Crystal; Space group; System; Functional; Remark; Result
ZnMoN2; P6_3/mmc; -; PBEsol; doubtful: the gap is so narrow that the bands may be inverted; average electron effective mass 0.50 m0
CaCdCu4O6; Pmm2; -; SCAN; doubtful: it includes the strain energy of another functional's geometry; ΔEf -1.25 eV per atom
LaScCu2O4; P-3m1; -; WC; -; calculated direct band gap 2.215 eV
Sn2PbSiO8; Cmmm; lattice fixed to that of Sn2GeSiO8; r2SCAN; -; calculated band gap 2.07 eV